DFT results

1. Ti2CSn MAX phase, neutral Ti vacancy (V_Ti), 32-atom host supercell, chemical potentials taken from the elemental phases: MACE-MPA-0 (machine-learned potential) formation energy 4.02 eV
2. Ge3N4 (germanium nitride) (space group I-43d), neutral H interstitial (H_i), Ge-rich limit, 28-atom supercell: PBEsol+D3(BJ) (remark: doubtful: it includes the strain energy of another functional's geometry) formation energy 0.84 eV
3. Al3Na7O8 (space group P-1), neutral Na vacancy (V_Na) (site 7 of 7), 36-atom host supercell, chemical potentials taken from the elemental phases: r2SCAN+rVV10 (remark: doubtful: it includes the strain energy of another functional's geometry) formation energy 3.82 eV
4. Cd4SSe2Te (space group P3m1), neutral Se vacancy (site 2 of 2), 32-atom cell, from the pure elements: PET-MAD-S 1.6 (machine-learned potential) (remark: doubtful) formation energy 3.00 eV
5. Al2GaN3 (space group P3m1), neutral Al vacancy (V_Al) (site 2 of 2), 24-atom host supercell, chemical potentials taken from the elemental phases: PBEsol formation energy 9.19 eV
6. ordered Zr0.75Ti0.25PtSi (space group Pm), neutral Ti-on-Zr antisite (Ti_Zr) (next to 6 Pt, 5 Si, 2 Ti and 2 Zr), 24-atom host supercell, chemical potentials taken from the elemental phases: r2SCAN formation energy 0.58 eV
7. epsilon-indium monoselenide, neutral In vacancy (V_In) (site 2 of 2), Se-rich limit, 32-atom supercell: PBE+D3(BJ) formation energy 1.58 eV
8. spinel ZnGa2O4 (space group Fd-3m), neutral Ga-on-Zn antisite, 28-atom cell, from the pure elements: PBEsol formation energy 0.87 eV
9. AlCuNiCo (space group I-4m2), neutral Co-on-Al antisite (Co_Al), 32-atom host supercell, chemical potentials taken from the elemental phases: r2SCAN (remark: doubtful: it includes the strain energy of another functional's geometry) formation energy 0.81 eV
10. ZrHfCN (space group R3m), neutral Hf vacancy (V_Hf), 28-atom host supercell, chemical potentials taken from the elemental phases: PBEsol formation energy 6.07 eV
11. TaMoS2Se2 (space group P-6m2), neutral Mo vacancy, 24-atom cell, from the pure elements: rev-vdW-DF2 formation energy 5.00 eV
12. WTaS3Se (space group P3m1), neutral W vacancy (V_W), 24-atom host supercell, chemical potentials taken from the elemental phases: MACE-MPA-0 (machine-learned potential) (remark: doubtful: it includes the strain energy of another functional's geometry) formation energy 3.39 eV